{"formula": "ZrNi₆Al₆", "sg": "#71", "xc": "DFT (r2SCAN)", "Zr magnetic moment [μ_B]": 0.03}
{"formula": "PuVF₆", "sg": "#2", "xc": "r²SCAN+U", "Pu magnetic moment [μ_B]": 4.39, "V magnetic moment [μ_B]": 1.54}
{"formula": "MoMn5Co6", "sg": "Immm", "xc": "DFT (r2SCAN)", "Mo magnetic moment [μ_B]": -0.36}
{"formula": "EuY₃V₄O₁₆", "sg": "#21", "xc": "DFT (r2SCAN)", "Eu magnetic moment [μ_B]": 5.92}
{"formula": "O3-potassium chromium disulfide", "xc": "DFT (r2SCAN)", "Cr magnetic moment [μ_B]": 2.85, "S magnetic moment [μ_B]": -0.07, "experiment": "ordered moment = 3.04 μB (for Cr, powder neutron diffraction)"}
{"formula": "Rb₃LiCu₂Br₈", "sg": "#164", "xc": "r²SCAN+rVV10", "Cu magnetic moment [μ_B]": 0.47}
{"formula": "Cs2NaCdF6", "sg": "Fm-3m", "xc": "DFT (r2SCAN)", "Cd magnetic moment [μ_B]": 0.19, "F magnetic moment [μ_B]": 0.14}
{"formula": "Rb₄LiPa₃S₈", "sg": "#166", "xc": "r²SCAN+rVV10", "Pa magnetic moment [μ_B]": 1.01}